Formula; Symmetry; Theory; Shear modulus [GPa]; Young's modulus [GPa]; Poisson ratio; Density [g/cm³]; Hydrostatic bulk modulus [GPa]; Universal anisotropy index
Mn₂Nb₆Ti; C2/m, monoclinic; DFT (r2SCAN); 47.5; 127; 0.33; 7.81; 125; 0.07
C₁₂H₁₂CdO₆; C222₁, orthorhombic; r²SCAN+rVV10; 5.8; 15.7; 0.35; 2.06; 15.2; 5.0
CoIr₂Y₈; C2/m, monoclinic; DFT (r2SCAN); 21.9; 58.1; 0.33; 6.15; 56.4; 0.30
Ba₂GeSe₅Sn; Cmc2₁, orthorhombic; r²SCAN+rVV10; 17.3; 44.8; 0.30; 5.37; 34.7; 1.4
Rh₂Sc₃; P4/mmm, tetragonal; DFT (r2SCAN); 48.3; 126; 0.31; 6.21; 106; 0.32
BiMg₂O₆Sb; R3, rhombohedral; DFT (r2SCAN); 68.6; 176; 0.28; 6.52; 133; 0.29
half-Heusler RhSbTh; -; r²SCAN+rVV10; 48.3; 128; 0.33; 10.2; 124; 0.46
Mn₂TaTi; Fm3̄m, cubic; DFT (r2SCAN); 85.0; 224; 0.32; 10.3; 203; 0.74